DFT results

We ran DFT-r2SCAN on a neutral O vacancy in PdS2O7 [P21/c] (site 4e at 0.25 0.75 0.71, O-rich) and found that its energy of formation with atoms fixed at their unrelaxed positions is 2.68 eV and its total moment difference (final − initial) is 0.0 μB.
We ran r2SCAN+rVV10 on the ordered In0.75Ga0.25Sb(101) surface [I-42m] (a half layer of In termination above Sb) and found that its vertical relaxation of surface indium (negative towards the centre of the slab) is -0.86 Å.
We ran DFT-r2SCAN on carbon incorporated on the nitrogen sublattice paired with phosphorus incorporated on the silicon sublattice in sinoite (N2OSi2) and found that its (+/0) CTL above the VBM is 0.83 eV and its (0/2-) CTL above the VBM is 4.95 eV.
We ran DFT-r2SCAN on the NbO12P3Sn(10-11) surface [R3c] (SnO termination above 2 O and, on the other side, O termination above O, P, O, O and NbO) and found that its γ_avg is 1.54 J/m² and its mean tensile surface stress averaged over in-plane directions is 0.1 N/m.